Simulation summary

Within r2SCAN meta-GGA, the (011) surface of BaYCuSe3 (Cmcm) is found to have a surface energy of 0.5 J/m².

Within r2SCAN meta-GGA, the (1 1 2) surface of CdCrO<sub>4</sub> (cadmium chromium oxide) (I4<sub>1</sub>/a, No. 88) (no spin) is found to have a surface energy of 0.4 J/m².

The (3 2 1) surface of Mg-Ag compound Mg<sub>5</sub>Ag<sub>3</sub> (I4/mcm, No. 140) was studied in r2SCAN meta-GGA, where its surface energy equals 0.9 J/m².

Within r2SCAN meta-GGA, the (10-10) surface of SrIn3 (P63/mmc) is found to have a surface energy of 0.5 J/m².

Within r2SCAN meta-GGA, the (1 0 1) surface of AgCuHgSiSe<sub>4</sub> (I-4, No. 82) (remark: may be polar) is found to have a surface energy of 0.4 J/m².

The (2 1 0) surface of Zr-Nb-Co compound ZrNbCo<sub>4</sub> (F-43m, No. 216) was studied in r2SCAN meta-GGA, where its surface energy equals 2.5 J/m².

Within r2SCAN+rVV10, the (0 1 -1) surface of Tl<sub>2</sub>CN<sub>2</sub> (P-1, No. 2) is found to have a surface energy of 0.2 J/m².

The (1 2 1) surface of LuCoB<sub>4</sub> (lutetium cobalt boride) (Pbam, No. 55) (no spin) was studied in r2SCAN meta-GGA, where its surface energy equals 2.6 J/m².

Within r2SCAN meta-GGA, the (11-20) surface of Y<sub>18</sub>Cu<sub>6</sub>TiSi<sub>5</sub>S<sub>42</sub> (R3, No. 146) is found to have a surface energy of 0.7 J/m².

Within r2SCAN+rVV10, the (0001) surface of Sr-Al compound SrAl<sub>5</sub> (P6/mmm, No. 191) is found to have a surface energy of 1.0 J/m².

Within r2SCAN+rVV10, the (102) surface of SbAsS3 (Pnma) is found to have a surface energy of 0.3 J/m².

The (10-13) surface of LaCo<sub>4</sub>B (lanthanum cobalt boride) (P6/mmm, No. 191) was studied in r2SCAN meta-GGA, where its surface energy equals 1.9 J/m².

Within r2SCAN+rVV10, the (11-20) surface of MgCdTeS (P3m1, No. 156) is found to have a surface energy of 0.3 J/m².

The (1 0 0) surface of TiV<sub>2</sub>O<sub>4</sub> (titanium vanadium oxide) (Fd-3m, No. 227) was studied in r2SCAN+U, where its surface energy equals 1.8 J/m².

The (0 2 1) surface of Ba-Pd-Sn compound Ba<sub>2</sub>Pd<sub>5</sub>Sn<sub>3</sub> (Ibam, No. 72) was studied in r2SCAN meta-GGA (remark: perhaps lowered by a distortion), where its surface energy equals 0.8 J/m².

Within r2SCAN meta-GGA, the (21-31) surface of Hf3Nb2Ga3 (P63/mcm) is found to have a surface energy of 2.3 J/m².

The (010) surface of Zr3SiO (Cmcm) was studied in r2SCAN+rVV10, where its surface energy equals 1.9 J/m².

Within r2SCAN meta-GGA, the (3 1 0) surface of Lu<sub>3</sub>Ni<sub>6</sub>Si<sub>2</sub> (lutetium nickel silicide) (Im-3m, No. 229) (no spin) is found to have a surface energy of 2.0 J/m².

The (20-1) surface of Mn2RhTi2S8 (C2/m) was studied in r2SCAN meta-GGA, where its surface energy equals 0.5 J/m².

Within r2SCAN+rVV10, the (1 3 1) surface of Bi<sub>3</sub>Se<sub>2</sub>Br (Cmmm, No. 65) (remark: perhaps lowered by a distortion) is found to have a surface energy of 0.1 J/m².

The (3 1 0) surface of Hf-Ni-Ga compound Hf<sub>4</sub>NiGa (P4/mcc, No. 124) was studied in r2SCAN meta-GGA, where its surface energy equals 2.0 J/m².

Within r2SCAN meta-GGA, the (26-1) surface of Nb2Ni7 (C2/m) (no spin) is found to have a surface energy of 2.6 J/m².

The (1 0 1) surface of Ba-In-Bi compound Ba<sub>2</sub>InBi<sub>3</sub> (Pnma, No. 62) was studied in r2SCAN meta-GGA, where its surface energy equals 0.3 J/m².

The (1 0 -1) surface of Rh<sub>4</sub>GeAs<sub>3</sub> (Pm, No. 6) was studied in r2SCAN meta-GGA, where its surface energy equals 1.2 J/m².

The (1 1 0) surface of Ca<sub>2</sub>LaGeN (P4/mmm, No. 123) (another cut) was studied in r2SCAN+rVV10, where its surface energy equals 1.6 J/m².

The (1 0 -2) surface of KSbP<sub>2</sub>S<sub>6</sub> (P2<sub>1</sub>, No. 4) was studied in r2SCAN+rVV10, where its surface energy equals 0.3 J/m².

Within r2SCAN meta-GGA, the (211) surface of B2 TiRu (Pm-3m) is found to have a surface energy of 3.0 J/m².

Within r2SCAN meta-GGA, the (11-20) surface of TiVO<sub>3</sub> (titanium vanadium oxide) (R3c, No. 161) is found to have a surface energy of 1.7 J/m².

The (10-14) surface of TiCr2AlC2 (P63/mmc) was studied in r2SCAN meta-GGA, where its surface energy equals 2.5 J/m².

The (0 1 1) surface of Au<sub>2</sub>GeO<sub>3</sub> (P2<sub>1</sub>2<sub>1</sub>2<sub>1</sub>, No. 19) was studied in r2SCAN meta-GGA, where its surface energy equals 0.4 J/m².

The (100) surface of Ta3Ge2 (P4/mbm) was studied in r2SCAN meta-GGA, where its surface energy equals 1.9 J/m².

Within r2SCAN+rVV10, the (0 1 0) surface of NaGe<sub>3</sub>SbTe<sub>5</sub> (Cm, No. 8) is found to have a surface energy of 0.5 J/m².